Simulation summary

With hybrid DFT (HSE06), we obtain for the strontium-sulfur pair (Sr_Hf–S_O) in monoclinic HfO2 (P21/c) a binding energy (positive if they attract) (Fermi level at mid-gap) of 0.51 eV and a binding energy (positive if they attract) (Fermi level at the conduction band's bottom) of 0.39 eV.